Calculated properties

When Pb4SnSeTe4 (C2/m) is calculated with optB88-vdW (remark: doubtful), the directionally averaged hole effective mass (harmonic mean) is 0.122 m_0.
When InAlBaO4 (P63) is calculated with DFT (LDA) (remark: doubtful), the directionally averaged hole effective mass (harmonic mean) is 2.636 m_0.
When SrB2ZrS3O3 (P1) is calculated with r²SCAN+rVV10 (remark: doubtful), the directionally averaged hole effective mass (harmonic mean) is 3.218 m_0.
We ran DFT (r2SCAN) on Ga2Bi2SrO7 (R32) (remark: doubtful) and found that its directionally averaged hole effective mass (harmonic mean) is 3.124 m_0.
When ordered In0.8Al0.2P (R3m) is calculated with BEEF-vdW, the directionally averaged hole effective mass (harmonic mean) is 0.170 m_0.
When Zn2ScSbS3O3 (P1) is calculated with SCAN+rVV10, the directionally averaged hole effective mass (harmonic mean) is 1.357 m_0.
When GeBi4STe6 (P-3m1) is calculated with BEEF-vdW, the directionally averaged hole effective mass (harmonic mean) is 0.316 m_0.
When TiSi3C4 (Amm2) is calculated with WC (remark: doubtful), the directionally averaged hole effective mass (harmonic mean) is 1.333 m_0.
When SnGaInSrO6 (R3) is calculated with SOGGA (remark: doubtful), the directionally averaged hole effective mass (harmonic mean) is 3.076 m_0.
When NbCrBa2O6 (Fm-3m) is calculated with HISS (remark: not the ground state), the directionally averaged hole effective mass (harmonic mean) is 3.116 m_0 and the maximum local spin moment is 2.626 μ_B.
We ran MS1 on CsNaHgSe2 (I-4m2) and found that its directionally averaged hole effective mass (harmonic mean) is 0.473 m_0.
When CdBa2O3 (Immm) is calculated with DFT-PBEsol, the directionally averaged hole effective mass (harmonic mean) is 1.146 m_0, the G_Hill is 33.48 GPa, the Hill-averaged Young's modulus is 88.28 GPa, the ν_VRH is 0.318 and the aggregate compressional wave velocity VP is 4.373 km/s.
When VNaOCl4 (C2) is calculated with HSE06+D3(BJ) (remark: doubtful), the directionally averaged hole effective mass (harmonic mean) is 2.741 m_0.
When Zr2Na4Se3S3 (Cm) is calculated with DFT (r2SCAN), the directionally averaged hole effective mass (harmonic mean) is 0.701 m_0, the G_Hill is 15.39 GPa, the Hill-averaged Young's modulus is 40.73 GPa, the ν_VRH is 0.323 and the aggregate compressional wave velocity VP is 4.069 km/s.
When Cs6B2AsP3 (P1) is calculated with DFT (r2SCAN) (remark: doubtful), the directionally averaged hole effective mass (harmonic mean) is 1.601 m_0.
When H5NBr2 (Imm2) is calculated with GLLB-SC (remark: doubtful), the directionally averaged hole effective mass (harmonic mean) is 1.214 m_0.